Calculated properties

Within GGA-PBEsol, 3C-GaN (20 µm thick, doping 2e15 cm⁻³) is found to have a ΔEf relative to the binaries of 6.5 meV per atom.